DFT results

Compound; Case; Theory; Remark; (+2/0) transition level below the conduction band [eV]; (+2/+1) double donor level below the conduction band [eV]; (+1/0) donor level below the conduction band [eV]; (+2/0) transition level above the valence band [eV]; (+2/+1) double donor level above the valence band [eV]; (+1/0) donor level above the valence band [eV]
self-trapped holes (a peroxide at charge +2) in amorphous InGaZnO4 of low density (5.24 g/cm³); on atoms within a few Å of an O site at the top of the valence band, originally bonded to Ga at 1.81 Å, Zn at 1.93 Å, Zn at 1.95 Å; HSE06 (relaxed in HSE06); "a learned potential made the glass; not checked against measurements, and a related check on crystals missed; one site in one model"; 2.03; 1.79; 2.26; 0.52; 0.76; 0.28